Computed values

| Crystal | Space group | System | Functional | Remark | Surface energy [J/m2] |
|---|---|---|---|---|---|
| zircon-type LuCrO4 (110) | - | film 7.4 angstroms in thickness | PBEsol | - | 0.78 |
| BaPtNiAl5 | Imm2 | (100) surface, 10.3 Å film | r²SCAN+rVV10 | doubtful: it includes the strain energy of another functional's geometry | 1.48 |